Computed values

Task: estimate the DFT-PBEsol result for AlZnSbSe [#160].
Answer: shear modulus (Hill average) 27.53 GPa, Young's modulus (Hill average) 70.76 GPa, elastic constant C11 94.40 GPa, elastic constant C12 35.03 GPa, elastic constant C13 31.75 GPa and elastic constant C33 108.2 GPa

Q: What does PET-OMat-S (machine-learned potential) give for CoVGe [#129]?
A: The shear modulus (Hill average) is 53.59 GPa, the Young's modulus (Hill average) is 142.0 GPa, the elastic constant C11 is 206.3 GPa, the elastic constant C12 is 109.9 GPa, the elastic constant C13 is 88.67 GPa and the elastic constant C33 is 230.8 GPa.

Q: What does PET-OMat-S (machine-learned potential) give for Al8Cu [#139]?
A: The shear modulus (Hill average) is 26.76 GPa, the Young's modulus (Hill average) is 72.14 GPa, the elastic constant C11 is 116.5 GPa, the elastic constant C12 is 58.51 GPa, the elastic constant C13 is 62.21 GPa and the elastic constant C33 is 111.7 GPa.

Task: estimate the EAM (force field) result for Ni7Pd3 [#12].
Answer: shear modulus (Hill average) 56.21 GPa, Young's modulus (Hill average) 149.9 GPa, Poisson's ratio (Hill average) 0.334, longitudinal speed of sound in a polycrystal 4.771 km/s, transverse speed of sound in a polycrystal 2.384 km/s and elastic Debye temperature 345.3 K

Task: estimate the PET-OMAD-S (machine-learned potential) result for rock-salt InAs [#225].
Answer: shear modulus (Hill average) 26.24 GPa, Young's modulus (Hill average) 69.82 GPa, elastic constant C11 151.3 GPa, elastic constant C12 27.41 GPa, elastic constant C44 13.48 GPa and Poisson's ratio (Hill average) 0.331
Experimentally, InAs (F-43m) has a shear modulus of 28 GPa, a Young's modulus of 74 GPa and a Poisson's ratio of 0.28 (polycrystal).

Q: What does PET-OMAD-S (machine-learned potential) give for Na3LaS3 [#148]?
A: The shear modulus (Hill average) is 15.77 GPa, the Young's modulus (Hill average) is 41.15 GPa, the elastic constant C11 is 61.32 GPa, the elastic constant C12 is 28.40 GPa, the elastic constant C13 is 25.86 GPa and the elastic constant C33 is 40.77 GPa.

Task: estimate the SevenNet-l3i5 (machine-learned potential) result for Cu2C2N2TeSe [#156].
Answer: shear modulus (Hill average) 9.30 GPa, Young's modulus (Hill average) 25.77 GPa, elastic constant C11 38.54 GPa, elastic constant C12 25.06 GPa, elastic constant C13 33.74 GPa and elastic constant C33 124.6 GPa

Task: estimate the rev-vdW-DF2 result for PbO [#62] (remark: doubtful: the cell is unstable against strain in DFT).
Answer: shear modulus (Hill average) 8.13 GPa, Young's modulus (Hill average) 21.99 GPa and Poisson's ratio (Hill average) 0.353